HSE12s gives the (010) surface of Mg6S5Se in C2/m (11.1 Å film) an IP of 5.72 eV.